{"compound": "hexagonal NiB", "space_group": "P6₃/mmc", "method": "HISS", "N(E) within ~0.2 eV of EF [states/eV per atom]": 0.283, "Fermi velocity averaged over the Fermi surface [10⁵ m/s]": 7.279}
{"compound": "monoclinic TiNi₂Pt₂", "space_group": "C2/m", "method": "SevenNet-l3i5 (machine-learned potential)", "VRH shear modulus G [GPa]": 55.19, "Young's modulus (Voigt–Reuss–Hill average) [GPa]": 152.4, "highest Γ-point phonon frequency of the simulation cell [cm⁻¹]": 204.9, "mixing energy relative to TiNi₄ and TiPt₄ in the I4/m structure [meV per atom]": -20.38, "Hill-averaged Poisson ratio": 0.381, "longitudinal wave velocity of the polycrystalline aggregate [km/s]": 4.617}
{"compound": "GeSe2O6", "space_group": "P21/c", "system": "+1% biaxial strain in the (100) plane, other dimensions held", "method": "DFT (PBEsol)", "remark": "without LO-TO splitting", "ω_max(Γ) [cm⁻¹]": 814}
{"compound": "Ta3WCo2", "space_group": "Fmm2", "system": "-1.5% biaxial strain in the (001) plane", "method": "EAM (force field)", "wavenumber of the lowest-lying optical phonon at the Brillouin zone centre (negative if imaginary) [cm⁻¹]": 81.66}